DFT results

Calculations on the reaction Ir(MeCp)(chd)* → Ir(MeCp)* + chd* on Ir(211) precovered with 7.7 NH per nm² (1.82 nm² cell, chd: 1,3-cyclohexadiene) with harmonic transition-state theory on optB88-vdW//rev-vdW-DF2 (remark: the same calculation in rev-vdW-DF2 missed its lab check on clean surfaces' barriers; the barrier may be far too high, as the path may not begin at the reactant's lowest pose; a lower path may have been missed; DFT didn't follow the whole path; may be too fast, as any rise to the separated fragments isn't counted) yield a base-10 logarithm of the reaction probability per incident gas molecule at 300 °C, if not blocked by the layer of -5.9.
Calculations on Si self-diffusion along the Σ7 (321)[-111] symmetric tilt grain boundary in diamond-cubic Si (charge 0) with DD-PBE0 (remark: not checked against measurements) yield a formation energy of a Si vacancy, E_f^vac of 0.90 eV and an E_f(Si_i) of 1.60 eV.
With GGA-PBEsol, we obtain for Y-doped, O-deficient tetragonal Hf0.25Zr0.75O2 (P42/nmc) with Y on 12.5% of cation sites and compensating vacancies on 3.12% of O sites (stress-free, one quasi-random Zr21Hf7Y4O62 cell) (remark: the same calculation in r2SCAN+rVV10 missed its lab check; a more distorted form of the stress-free polar phase is lower) an E − E_Pca2_1 of -43.1 meV per formula unit.
With r²SCAN+rVV10, we obtain for a single Pb adatom on Rh(110) (remark: this method missed its lab check on barriers; the slab's magnetism may be an artefact) an adatom migration barrier for hopping in the most favourable direction of 0.314 eV, a ΔE_hop, second easiest direction of 1.099 eV and an activation barrier for atomic exchange between the adatom and the surface layer of 0.922 eV.